With HSE06, we obtain for I substituting for Se in Y2Ga2Se (R-3m) (1 in 7) a density of states within about 0.4 eV of the Fermi level of 0.177 states/eV per atom.